| crystal | space group | system | functional | remark | result |
|---|---|---|---|---|---|
| (100)-oriented perovskite IrSrO3 surface | #62 | t_film = 8.4 Å | DFT (LDA) | doubtful: it includes the strain energy of another functional's geometry | surface energy γ 1.7 J/m^2 |
| Mn2Fe4Co | R3m | (11-20) surface, 6.1 Å film | DFT (r2SCAN) | - | density of states within about 0.2 eV of the Fermi energy 0.637 states/eV per atom; spin polarization near the Fermi level -54.75 %; largest atomic spin magnetic moment 4.170 μ_B |
| Rh6ScP4 | #174 | Pt_Rh (11-fold site), sublattice concentration 1/18 | optB88-vdW | - | density of states within about 0.4 eV of the Fermi energy 0.454 states/eV per atom |
| ScHfNi | Pnma | (001) surface, 7.6 Å film | DFT (r2SCAN) | - | density of states within about 0.2 eV of the Fermi energy 0.914 states/eV per atom |
| In8Ag3CuAu2 | #1 | - | DFT (r2SCAN) | - | average distance d_avg from Cu to the 10 nearest atoms 2.832 Å |
| Zn6CuRuSr2 | #12 | - | DFT (LDA) | doubtful: it includes the strain energy of another functional's geometry | formation energy from the elements -0.1 eV/atom |
| Ta3Hf2Ge4 | #14 | - | DFT (r2SCAN) | - | density of states within about 0.4 eV of the Fermi energy 0.344 states/eV per atom |
| Ni8Zn3Hg3Ge2 | Amm2 | - | DFT (LDA) | - | density of states within about 0.4 eV of the Fermi energy 0.577 states/eV per atom |
| (110)-oriented NiFe3Mn surface | #107 | t_film = 3.9 Å | PET-OMat-S (machine-learned potential) | - | surface energy γ 2.3 J/m^2 |
| MgBi2Te4 | R-3m | sheet, 1 layer | rVV10 | - | VBM depth below vacuum 5.3 eV |
| InGaP2 | R-3m | (11-20) surface, 9.9 Å film | r2SCAN+rVV10 | - | surface energy γ 0.9 J/m^2 |
| ordered AgTe0.5SSe0.5 | #36 | As_Se, sublattice concentration 1/4 | DFT (r2SCAN) | - | lattice constant a 11.21 Å; cell parameter along the b axis 8.622 Å; c-axis lattice parameter 6.556 Å; mean distance between the dopant and its 3 nearest neighbours 2.552 Å; ΔV/V (per-atom volumes) -1.822 % |